Q: What does r²SCAN give for Br_i diffusion in cubic cobalt monosilicide (CoSi) [No. 198] (on the way Br takes a site of Co and pushes that atom out, at the highest saddle for diffusion in three dimensions, Br next to 2 Co and 3 Si, host Co/Si displaced off the lattice sites)?
A: The vibrational energy ħω of Br in the fixed host (lowest of three modes) is 29 meV, the vibrational energy ħω of Br in the fixed host (middle of three modes) is 30 meV and the vibrational energy ħω of Br in the fixed host (highest of three modes) is 45 meV.